According to RPBE, interstitial C at the asymmetric 35.4° grain boundary (1 -4 1)/(-11 -4 5) (Σ27) in fcc Ir (site ranked 3 of 148 from the most stable by a learned potential, 1.06 solute atoms per nm²) (remark: not checked against measurements; the solute changed the boundary's structure) has a segregation energy vs. lowest-energy bulk site in Ir (E_seg < 0: bound) of -2.09 eV.